| formula | symmetry | functional | remark | result |
|---|---|---|---|---|
| C10H6Cl2AuI4N2 | P-1, No. 2 | MS-PBEl | doubtful: it includes the strain energy of another functional's geometry | heat of formation 0.08 eV atom⁻¹ |
| Rb3CoH6 | Fm-3m, No. 225 | hybrid DFT (HSE06) | - | wavenumber of the lowest-lying optical phonon at the Brillouin zone centre (negative if imaginary) 78.59 cm^-1 |
| Nb2Cr3Fe | R-3m, No. 166 | DFT (r2SCAN) | - | magnetization M 0.57 μ_B/atom |
| Li3BiO4 | I-42m | hybrid DFT (HSE06) | - | heat of formation -1.54 eV atom⁻¹ |